Formula & Case & Method & Remark & Isotropic hyperfine parameter a(⁶⁹Ga) [MHz] & b(⁶⁹Ga) (axial hf term, A∥ = a + 2b) [MHz] \\
\hline
wurtzite gallium nitride & beryllium substitutional on gallium adjacent to a magnesium substitutional on gallium, charge -1, spin 1/2, about C1 symmetry, nucleus: Ga with 4 N at 1.93 to 1.97 Å, 1.97 Å from the atom with the most spin & r²SCAN on HSE06 geometries & the isotropic part lacks core polarization; in a test radical the isotropic part was over 25% off the all-electron value & -94.1 & 1.96 \\